At the r²SCAN level, In5Pd4Sr2 in Fmmm shows a states at the Fermi level of 0.52 per eV per atom.

According to r2SCAN+rVV10, Na4HgP2 in R-3m has a shear modulus of 13.7 GPa, a Young's modulus of 35.2 GPa, a Poisson ratio of 0.28, a density of 3.27 g/cm³, a hydrostatic bulk modulus of 26.8 GPa and a universal anisotropy index of 2.1.